Calculated properties

According to r²SCAN+rVV10, Au3Se5 (space group P1) has a calculated Eg (with SOC) of 0.00 eV.

According to HSE06, SnRu (space group Pm3̄m, #221) has a calculated Eg (with SOC) of 0.00 eV.

At the r2SCAN level, PtCa₂Si₂ (space group C2/m, #12) shows a calculated Eg (with SOC) of 0.00 eV.

At the r²SCAN+rVV10 level, Bi₄TiZr (space group I422, #97) shows a calculated Eg (with SOC) of 0.00 eV.

At the r²SCAN+rVV10 level, Bi₄CuLa₂ (space group P4̄m2, #115) shows a calculated Eg (with SOC) of 0.00 eV.

According to r²SCAN+rVV10, GaBa₃I₂ (space group C2/m, #12) has a calculated Eg (with SOC) of 0.00 eV.

According to r2SCAN, Mn2Cu5Au5 (space group C2/m) has a calculated Eg (with SOC) of 0.00 eV.

At the HSE06 level, IrLaGeO (space group P4/nmm, #129) shows a calculated Eg (with SOC) of 0.00 eV.

According to r2SCAN, SnZn₂Rh₅B₂ (space group P4/mbm, #127) has a calculated Eg (with SOC) of 0.00 eV.

According to r2SCAN, IrTeSe₂ (space group P1, #1) has a calculated Eg (with SOC) of 0.00 eV.

At the HSE06 level, Pt5S4 (space group P21/c) shows a calculated Eg (with SOC) of 0.00 eV.

At the r2SCAN level, La2Pt4GaAl (space group P-3m1) shows a calculated Eg (with SOC) of 0.00 eV.

At the r2SCAN level, CoPd4Pt4 (space group I4/mmm) shows a calculated Eg (with SOC) of 0.00 eV.

At the HSE06 level, Rh₂NiTe₄ (space group Fd3̄m, #227) shows a calculated Eg (with SOC) of 0.00 eV.

According to HSE06, Rb4CaZn3F12 (space group Im-3m) has a calculated Eg (with SOC) of 6.96 eV.

At the r2SCAN level, Sn₄PtRuCa₂ (space group Amm2, #38) shows a calculated Eg (with SOC) of 0.00 eV.

At the r²SCAN+rVV10 level, SnAuTlTe₂ (space group P2/c, #13) shows a calculated Eg (with SOC) of 0.00 eV.

According to r2SCAN, ZnCuPtPd (space group F4̄3m, #216) has a calculated Eg (with SOC) of 0.00 eV.

According to r²SCAN+rVV10, Lu₂YbPo₄ (space group P2/m, #10) has a calculated Eg (with SOC) of 0.00 eV.

According to r2SCAN, HfMg₃₀CaO₃₂ (space group P4/mmm, #123) has a calculated Eg (with SOC) of 0.00 eV.

At the HSE06 level, ZnPt₃Sr₂As₄ (space group P4̄m2, #115) shows a calculated Eg (with SOC) of 0.00 eV.

According to r2SCAN, ThRhH4 (space group P21/m) has a calculated Eg (with SOC) of 0.00 eV.

At the r2SCAN level, Sn₃Pt₁₂Ta (space group P4/mmm, #123) shows a calculated Eg (with SOC) of 0.00 eV.

At the r2SCAN level, CdPd₄Ac (space group F4̄3m, #216) shows a calculated Eg (with SOC) of 0.00 eV.